First-principles data

| Crystal | Case | Theory | Remark | Result |
|---|---|---|---|---|
| gaseous CCl3O | name: trichloromethoxy radical | B2GP-PLYP-D3(BJ)//ωB97X-D3(BJ) | - | EA_ad 4.91 eV |
| surface reaction AlH(CH3)2Cl* + NiCl* ⟶ AlH(CH3)Cl* + Ni(CH3)Cl* on the Al/Ni-terminated NiAl(110) slab | - | rev-vdW-DF2 | this method puts whole depositions too far uphill | reaction energy with each species adsorbed separately -0.92 eV |
| bilayer van der Waals heterostructure of HfS2 on GaS in the antiparallel AbbA BaC configuration | bottom-up stacking notation, uppercase anions, strained into a commensurate 1×1 cell | rev-vdW-DF2 | not checked against measurements; sensitive to the choice of valence shells | vertical distance between the nearest atomic planes of adjacent layers 3.114 Å |
| the fourth transition state in the aqueous cleavage of the Si-N bond of SiF3-N(SiH3)2 (a cluster model of silicon nitride) by NH2OH (by its O) | 3 further explicit waters, etchant at 1 mol/L, associative path; at this point: Si-N breaks | ωB97M-V/SMD//B3LYP-D4 | - | Wiberg bond index of the Si–N bond to the leaving group 0.14; net atomic charge of the silicon centre from intrinsic atomic orbitals 1.98 e; IAO partial charge of the leaving nitrogen atom -1.15 e |
| A-La2O3 | hydrogen-vacancy pair (H_i–v_O), lowest-energy structure taken separately for each charge | DD-r²SCAN | the spin is unsure; not checked against measurements | relaxation volume in charge state -2 with the Fermi level at the valence band maximum 6.0 Å3; relaxation volume (charge state -2, electron reservoir at the CBM) 5.0 Å3 |
| Cd-substituted ZnO (P63mc, Zn-site dopant fraction 6.25%, dopant concentration 2.6×10²¹ cm⁻³) | neutral dopants in a periodic supercell, undoped r2SCAN lattice parameters, without SOC | r2SCAN meta-GGA | not checked against measurements | VBM shift upon doping, with host-core alignment 0.054 eV; remaining spectral weight at the top of the valence band 94 %; percentage contribution of cadmium to the valence band maximum (VBM) 2.3 %; dopant-induced CB edge shift (host-core reference) -0.063 eV; spectral weight retained by the conduction band edge 99 %; Cd-projected weight of the conduction-band edge 6.6 % |
| digenite (Cu9S5) | r2SCAN lattice parameters and atomic positions | LAK + Boltzmann transport with a constant mean free path | not checked against measurements | orbital contribution to the transverse MR ratio (3-axis avg., B·λ = 100 T·nm) 3.5 %; orbital contribution to the transverse MR ratio (3-axis avg., B·λ = 1000 T·nm) 79 %; relative resistivity change from orbital motion in a longitudinal magnetic field, averaged over three axes at Bℓ = 100 T nm 2.6 %; relative resistivity change from orbital motion in a longitudinal magnetic field, averaged over three axes at Bℓ = 1000 T nm 42 % |
| Mo(OH)F4* dissociation into MoF4* and OH* on Mo(110) | - | rev-vdW-DF2 | this method missed its lab check | activation energy from the adsorbed reactant 0.12 eV |